DFT results

We ran DFT (r2SCAN) on Sc2Ni9Ga (No. 123) and found that its net spin moment is 0.17 μB/atom.